DFT results

Calculations on Si (Fd-3m) with V on 1.56% of the Si sites (7.7×10²⁰ cm⁻³) (periodic array of neutral dopants, at the undoped r2SCAN lattice, no spin-orbit coupling) with LAK on r²SCAN geometries (remark: not checked against measurements) yield a mean energy of the minority-spin V d level in the valence band (above the valence band edge) of -0.52 eV, a bottom of the minority-spin V d level in the valence band (above the valence band edge) of -0.92 eV, a top of the minority-spin V d level in the valence band (above the valence band edge) of -0.260 eV, a filling of the minority-spin V d level in the valence band of 100 % and a share on V of the minority-spin V d level in the valence band of 30 %.